bare amorphous InGaZnO4, surface Ga atom (bonded to 4 O, and to I of the adsorbate; 1.8 Å below the adsorbate-free surface's top heavy atom) beside intact adsorbed SiH2I2, coverage 0.86 per nm² by HSE06 ΔSCF on r2SCAN+rVV10 geometries (remark: its lab check passed, but had no case like this; one small patch, and a learned potential made the glass; at best metastable, as a reacted form is lower) -> Ga 2p3/2 binding energy shift relative to the substrate peak -0.16 eV